Calculations on aqueous Si–F bond cleavage in Si(OH)3-F by H2O with the assistance of H3PO4 (3 further explicit waters, etchant at 1 mol/L, associative path) with PBE0-D3(BJ)/SMD//B3LYP-D4 (remark: this method missed its lab check) yield a relative Gibbs energy of intermediate 1 (adduct, 25 °C, separated reactants = 0) of 36.7 kJ/mol and a Gibbs free energy of the product complex relative to the separated reactants at 25 °C of 21.4 kJ/mol.
Calculations on Si(OSiH3)2F–OSiH3 + H3O⁺(aq) (Si–O acid hydrolysis, SiO2 cluster model) (3 further explicit waters, etchant at 1 mol/L, associative path) with ωB97M-V/SMD//B3LYP-D4 (remark: this method missed its lab check; probably too high, as the hydronium must stay beside the bond) yield a relative Gibbs energy of intermediate 1 (adduct, 25 °C, separated reactants = 0) of 73.4 kJ/mol, a G_rel of the 2nd TS (2 H transfers, T = 25 °C, zero at isolated reactants) of 91.4 kJ/mol, a second-intermediate free energy referenced to the free reactants (adduct, 25 °C) of 81.5 kJ/mol and a Gibbs energy of the third reaction intermediate (adduct) minus the summed Gibbs energies of the individual reactants at 25 °C of 82.3 kJ/mol.